formula	symmetry	system	observed	functional	remark	result
ordered RbO3I0.5Br0.5	R3m	-	-	SevenNet-l3i5 (machine-learned potential)	-	cell volume per atom 20.1 A^3/atom
NaAgTiWO6	R3	-	-	HSEsol	-	theoretical energy gap 2.96 eV
AlCu	P-6m2	(11-20) surface, 4.1 Å film	-	PBEsol	-	E_surf 1.43 J/m^2
NaAlO2	Pna21	(010) surface, 10.6 Å film	-	PET-OMat-S (machine-learned potential)	-	E_surf 1.38 J/m^2
Au2AgSn	P-6m2	-	-	optB88-vdW	doubtful: it includes the strain energy of another functional's geometry	formation energy 0.03 eV per atom
MgV2O6 (magnesium metavanadate)	C2/m	(010) surface, 6.9-Å-thick slab	-	PBE	-	mean nearest-neighbour (NN) spacing 1.725 angstrom; film thickness measured between the outermost atomic centers 5.874 angstrom; minimum atomic pair distance r_min 1.660 angstrom
layered hexagonal aluminium nitride(11-20) surface	P63/mmc	8.3-Å-thick slab	bulk AlN (wurtzite, P63mc): band gap 6.02 eV (298 K)	HSE06	-	theoretical energy gap 3.08 eV
ordered Si0.5Ge0.25Sn0.25	Pm	biaxially strained by +1.5% in the (010) plane ({11-20} in parent hexagonal indices)	-	PBE	-	theoretical HOMO-LUMO gap 0.000 eV
PdSbTe(001) surface	P213	6.6-Å-thick slab	-	r2SCAN	doubtful: it includes the strain energy of another functional's geometry	E_surf 0.48 J/m^2
ordered Ge0.5Sn0.5C(11-20) surface	R3m	6.8-Å-thick slab	-	PBE	-	density of electronic states g(E) within roughly 0.2 eV on either side of the Fermi level 0.186 states/eV per atom
InN (indium mononitride)	F-43m	(110) surface, 8.9-Å-thick slab	-	LDA	doubtful: it includes the strain energy of another functional's geometry	E_surf 1.55 J/m^2
Zr2HfSnTe8	P2/m	2D slab, layer count 1	-	PBE+D3(BJ)	-	formation energy -0.50 eV per atom
Ge2SbBiS5	P3m1	2D slab, layer count 1	-	PW91	-	theoretical energy gap 0.71 eV
hexagonal PtSn	-	-	a = 4.11, c = 5.44 Å (NiAs type (B8)), density 13.18 g/cm³ (niggliite, nickeline group)	PBEsol	-	unit-cell parameter a 4.117 angstrom; lattice constant c 5.444 angstrom; ρ 13.04 g/cc; mean nearest-neighbour (NN) spacing 2.731 angstrom; minimum atomic pair distance r_min 2.722 angstrom
rutile CrO2	P42/mnm	(100) surface, 4.4 Å film	-	PBEsol	-	density of electronic states g(E) within roughly 0.2 eV on either side of the Fermi level 0.346 states/eV per atom; spin polarization P close to the Fermi level 100 %; largest atomic spin magnetic moment 2.031 Bohr magnetons
Fe (elemental iron)	Fm-3m	-	-	PBE	doubtful	density of electronic states g(E) within roughly 0.4 eV on either side of the Fermi level 1.624 states/eV per atom
BiSb5Te9	Cm	sheet, 1 layer	-	r²SCAN+D3(BJ)	-	E_vac − E_VBM 5.14 eV
Mg4GeSiO8	P3m1	neutral Ge interstitial, 28-atom cell	-	PBE0@PBE	-	theoretical largest E_g near the Fermi energy 3.140 eV; theoretical HOMO-LUMO gap 3.140 eV
Si (elemental silicon)	-	(110) surface, hydrogen-terminated film, 9.6 Å thick	-	rev-vdW-DF2	-	CBM depth below vacuum 3.82 eV
MgIr2O4	Fd-3m	v(O)^{0}, vs. pure elements, 28 atoms/cell	-	SevenNet-0 (machine-learned potential)	-	formation enthalpy 0.54 eV
ordered In0.25Ga0.75As0.5Sb0.5	Fmm2	-	-	r2SCAN	-	formation energy -0.30 eV per atom
Sc2PbSnO6	R3	H(i)^{0}, vs. pure elements, 30 atoms/cell	-	rVV10	doubtful: it includes the strain energy of another functional's geometry	formation enthalpy 1.09 eV
CuInSSe(11-20) surface	R3m	8.0-Å-thick slab	-	HSE06	-	CBM depth below vacuum 4.22 eV
CdZn2Se3	P3m1	-	-	HSE06	-	theoretical largest E_g near the Fermi energy 1.764 eV; theoretical HOMO-LUMO gap 1.764 eV
HgS (mercury(II) sulfide)	P63mc	(10-10) surface, 7.4-Å-thick slab	-	PBE	-	CBM depth below vacuum 5.09 eV
ordered PdTe1.75S0.25	R3	-	-	PBEsol	-	density of electronic states g(E) within roughly 0.4 eV on either side of the Fermi level 0.579 states/eV per atom
Ti2C	I41/amd	P substituting for C, 1 in 8	-	PBE	-	density of electronic states g(E) within roughly 0.4 eV on either side of the Fermi level 0.601 states/eV per atom
ordered Zr0.5Ti0.5Si2(110) surface	F222	4.2-Å-thick slab	-	r2SCAN	doubtful	density of electronic states g(E) within roughly 0.2 eV on either side of the Fermi level 0.331 states/eV per atom
In3PAsSb(11-20) surface	P3m1	4.4-Å-thick slab	-	PBE	-	theoretical energy gap 1.50 eV
MgNiO2(11-20) surface	R-3m	6.0-Å-thick slab	-	PBE	-	mean nearest-neighbour (NN) spacing 2.010 angstrom; film thickness measured between the outermost atomic centers 4.373 angstrom; minimum atomic pair distance r_min 1.998 angstrom
Li3AlGa2O6(100) surface	C2/m	12.6-Å-thick slab	-	MACE-MPA-0 (machine-learned potential)	-	E_surf 1.75 J/m^2
VCoSi	F-43m	-	-	MACE-MPA-0 (machine-learned potential)	-	G_VRH 73.24 GPa; polycrystalline Young's modulus (Hill) 195.1 GPa; elastic stiffness c11 286.5 GPa; elastic stiffness c12 146.4 GPa; elastic stiffness c44 75.47 GPa; polycrystalline Poisson's ratio ν (Hill average) 0.332